When SbAs3Te6 (space group Cm) (light: sun, lifetime: 1, gap: HSE06, bands: semilocal, shift: 0.19) is calculated with AMSET (on r2SCAN's bands) (remark: with an input set by hand), the mobility of electrons in the cell is 164.9 cm²/(V s) and the mobility of holes in the cell is 145.9 cm²/(V s).
We ran r²SCAN on D019 Co3Pt (space group P63/mmc) and found that its magnetic moment is 1.51 μB/atom.
We ran r²SCAN on CaYRh4 (space group F-43m) and found that its density is 8.52 g/cm³, its energy above competing phases is -6 meV/atom, its cohesive energy is 5.29 eV/atom and its states at Fermi level is 0.66 per eV per atom.
When 24R-silicon carbide is calculated with r²SCAN, the magnetic moment is 0.00 μB/atom.
When HgCd3Te4 (space group I-42m) is calculated with r2SCAN+rVV10, the bulk modulus is 43 GPa.
We ran PBEsol+DMFT at 600 K with a fixed double counting on Lu3Fe2Si3 (space group Cmcm) and found that its magnetic ions' share of the states at the poorer edge of the gap by DMFT, taken as 0 if there is no gap or a wide band sets it is 0.00 %.
When the (11-20) Zn3MnS4 surface (space group P3m1) is calculated with r2SCAN+rVV10, the surface energy is 0.66 J/m2.
We ran r²SCAN on the (100) LaAg3Ni4O12 surface (space group Im-3) and found that its surface energy is 1.96 J/m2.